Calculated properties

r²SCAN+U+rVV10 run on 3R-CuCrO2 finished: calculated band gap = 2.37 eV; vs measured: band gap = 3.2 eV
r²SCAN+rVV10 run on Ge1 O4 Sn2 [Pc] finished: calculated band gap = 2.35 eV
r²SCAN+U run on Ag1 Ca1 Co1 F6 [P2_1/c] finished: calculated band gap = 1.01 eV
HSE06 run on Ag2 In2 S1 Te3 [C2] finished: calculated band gap = 1.06 eV